DFT results

## S2SeZn3 in Imm2, (010)-plane biaxial strain: -3%
Stillinger-Weber (force field) results
energy difference ΔE with respect to the unstrained lattice: 16.86 meV atom⁻¹
⟨σ_∥⟩ (tension positive): -4.554 GPa

## KNi2O4Rb2 in Cmcm
PBE+U results
a: 6.245 Å
cell length b: 9.689 Å
unit-cell edge length c: 10.83 Å

## CoMnNi3Pd3 in P-4m2, (001)-plane biaxial strain: +1%
PET-OMat-S (machine-learned potential) results
volume: 13.1 A^3/atom

## NbCoSi in P-62m
DFT (LDA) results
remark: doubtful: it includes the strain energy of another functional's geometry
E_form: -0.72 eV per atom

## ordered Ga0.5Al0.5N in P3m1
GW (G0W0 from PBE) results
computed bandgap energy: 4.06 eV

## β-dimolybdenum nitride, (001)-plane biaxial strain: -0.5%
PET-OMat-S (machine-learned potential) results
energy difference ΔE with respect to the unstrained lattice: 0.998 meV atom⁻¹
⟨σ_∥⟩ (tension positive): -2.686 GPa

## NbSSe in P-6m2, +1.5% biaxial strain in the (0001) plane
GFN1-xTB (tight binding) results
DOS within ~0.4 eV of E_F: 1.059 states/eV per atom
energy difference ΔE with respect to the unstrained lattice: 3.087 meV atom⁻¹
⟨σ_∥⟩ (tension positive): 1.631 GPa

## ordered Sn0.75Ge0.25O2 in Pmmm, applied [001]–[010] shear of +1.5%
DFT-PBE results
computed direct band gap: 0.455 eV